Crystal, Space group, Case, Method, Remark, Result
Ru3 Ti5, -, "thin film exposing the (110) face, about 9 Å thick, with Mn for the outermost Ru", HISS, -, WF 4.55 eV
Ca4Ag2ZnGa, R-3m, "(11-20) surface, 12.8 Å film", r²SCAN, -, surface energy per unit area 0.73 J/m²
Co1 Fe1 P4, P2/m, "neutral Co vacancy, 24-atom cell, from the pure elements", rMS-RPBEl, doubtful: it includes the strain energy of another functional's geometry, E_form 3.52 eV
Ga2 N1 P1, Pmc2_1, "(110) surface plane, 6.1 Å film", GGA-PBEsol, -, surface energy per unit area 0.75 J/m²
Ni1 Pt1, I4_1/amd, "(001) surface plane, 3.8 Å film", HSE, -, "near-Fermi-level density of states (DOS, window half-width ≈ 0.2 eV) 0.451 states/eV per atom; spin polarisation of the electronic states near the Fermi level -43.15 %; largest local spin magnetic moment μ_spin 1.292 μ_B"
HfIrGa5, P4/mmm, -, HSEsol, -, "near-Fermi-level density of states (DOS, window half-width ≈ 0.4 eV) 0.286 states/eV per atom"
Ir1 K1 Li6 O6, R-3m, "neutral Ir antisite on the Li site, 28-atom cell", rev-vdW-DF2, "doubtful: the run may have ended in a false, metastable or unconverged electronic or spin state", "near-Fermi-level density of states (DOS, window half-width ≈ 0.4 eV) 0.369 states/eV per atom; spin polarisation of the electronic states near the Fermi level -8.58 %; total spin moment m_s of the cell 0.815 μ_B; largest local spin magnetic moment μ_spin 0.287 μ_B"
C1 Mn6 N2, P-31m, -, optPBE-vdW, doubtful: it includes the strain energy of another functional's geometry, enthalpy of formation -0.27 eV/atom
Fe2 Ge1 Mn1 N1, I4/mcm, -, GGA-PBEsol, -, V/N 10.1 Å³ per atom
Mo3 S8 Zr1, P-6m2, -, GFN1-xTB (tight binding), -, "near-Fermi-level density of states (DOS, window half-width ≈ 0.4 eV) 0.085 states/eV per atom"
In7 P8 Y1, Fmmm, close pair, r²SCAN, doubtful, pair interaction energy (negative = attractive) -0.081 eV
V3Ru2Fe2, -, "(0001) film, about 12 Å thick (on the ordered crystal's own axes), with Ni for the outermost Fe", GGA-PBEsol, -, WF 4.44 eV
Ni1 Pd9 V2, P4/mmm, "substitutional Ag on the Pd site (site 2 of 4), 1 in 36", r²SCAN, -, unit-cell edge length a 3.859 Å; c lattice constant 11.67 Å; average distance from the impurity site to the 12 nearest atoms 2.778 Å; change in average atomic volume 0.448 %
Ba1 Sn3, -, "thin film exposing the (0001) face, about 8 Å thick, with Pb for the outermost Sn", r²SCAN, -, WF 3.55 eV
Ag4 Cu4 Rh1, I4/mmm, -, GGA-PBEsol, -, enthalpy of formation 0.15 eV/atom
Li1 Mn3 Pt4 Sn4, P-43m, -, GGA-PBEsol, -, enthalpy of formation -0.33 eV/atom
S1 Se1 Sn1, C2/c, "two-dimensional structure, 1 layer", r2SCAN+D3(BJ), -, valence band maximum below the vacuum level 6.62 eV
Cd1 Se3 Zn2, I-4m2, "neutral Zn antisite on the Cd site, 30-atom cell, from the pure elements", GGA-PBEsol, -, E_form -0.20 eV
Al6 Pt2 Ta1 Ti3, P3m1, -, r²SCAN, -, "near-Fermi-level density of states (DOS, window half-width ≈ 0.4 eV) 0.611 states/eV per atom; spin polarisation of the electronic states near the Fermi level -10.39 %; largest local spin magnetic moment μ_spin 0.827 μ_B; energy relative to the composition-weighted average of Ta2PtAl3 and Ti2PtAl3 in their P63/mmc forms 17.37 meV atom⁻¹"
Bi1 Br1 Ca1 S2, C2/m, -, GGA-PBEsol, -, V/N 26.5 Å³ per atom
O1 Ti1 Zr1, P3m1, -, GGA-PBEsol, -, V/N 13.8 Å³ per atom
CaGe2 (calcium digermanide), -, "thin film exposing the (11-20) face, about 10 Å thick", GGA-PBEsol, -, unit-cell edge length a 5.689 Å; cell length b 6.850 Å; average nearest-neighbor distance 2.652 Å; distance between the outermost atomic planes 7.940 Å
YSc2CBi, P2/m, "Ge substituting for Bi, 1 in 6", r²SCAN, -, unit-cell edge length a 4.575 Å; cell length b 4.565 Å; c lattice constant 4.890 Å; average distance from the impurity site to the 12 nearest atoms 3.235 Å; change in average atomic volume -1.291 %
ordered Hf0.5Zr0.5S0.5Se1.5, P2/m, "neutral Se vacancy (site 3 of 3), 24-atom cell, from the pure elements", r2SCAN+D3(BJ), -, E_form 3.92 eV